First-principles data

We ran r2SCAN+rVV10 on MnSb2F12 (P-1) and found that its max. atomic spin moment m_s is 4.247 μ_B. We ran DFT (r2SCAN) on N_O in CuInO2 (copper indium oxide) (P63/mmc) (25% N doping) and found that its max. atomic spin moment m_s is 0.250 μ_B. When Te substituting for Cl in Rb2ClI (P4/mmm) (1 in 8) is calculated with DFT-PBEsol (remark: doubtful), the max. atomic spin moment m_s is 0.306 μ_B. When a (11-20)-oriented surface of AgCrSe2 (silver chromium diselenide) (R3m) (7.5 Å thick) is calculated with DFT-PBE, the max. atomic spin moment m_s is 2.868 μ_B. We ran DFT (r2SCAN) on the α-trititanium pentaoxide (001) surface (5.0 Å thick) and found that its max. atomic spin moment m_s is 0.000 μ_B. When P substituting for Se (2-fold site) in Ba3SrH6N2Se12 (P-6) (1 in 12) is calculated with DFT (r2SCAN) (remark: doubtful), the max. atomic spin moment m_s is 0.170 μ_B. We ran DFT-PBE on a neutral Ag vacancy in Ag2CdO4 (I41/amd) (28-atom cell) and found that its max. atomic spin moment m_s is 0.443 μ_B. When Ge_Sb in BiSbSe3 (R3m) (site fraction 1/7) is calculated with PBE0, the max. atomic spin moment m_s is 0.055 μ_B. When neutral Va_Hg (site 2 of 3) in ordered Hg0.5Cd0.5S (Cm) (36 atoms per supercell) is calculated with DFT (LDA), the max. atomic spin moment m_s is 0.000 μ_B. We ran hybrid DFT (HSE06) on HfVSe4 (P21/c) and found that its max. atomic spin moment m_s is 1.656 μ_B. When Zr substituting for Y in M-YTaO4 (C2/c) (1 in 4) is calculated with r2SCAN+rVV10 (remark: doubtful: differences from other cells or methods may come from unequal k-meshes, smearings or other settings), the max. atomic spin moment m_s is 0.264 μ_B. When O substituting for F (site 2 of 3) in Li6F5Cl (P2/m) (1 in 10) is calculated with revPBE, the max. atomic spin moment m_s is 0.408 μ_B. When a neutral Ge-on-Sb antisite (site 2 of 2) in a sheet of GeSb2Se4 (28-atom cell) is calculated with hybrid DFT (HSE06), the max. atomic spin moment m_s is 0.133 μ_B. When Te_I (8-fold site) in Li4PbSe2I2 (P4/mmm) (site fraction 1/8) is calculated with MS2, the max. atomic spin moment m_s is 0.066 μ_B. We ran DFT (r2SCAN) on the HfVO4 (110) surface (I41md) (9.5 Å thick) and found that its max. atomic spin moment m_s is 1.551 μ_B. We ran DFT-PBEsol on neutral Va_Ti in tausonite (strontium titanium oxide) (35 atoms per supercell) and found that its max. atomic spin moment m_s is 0.283 μ_B.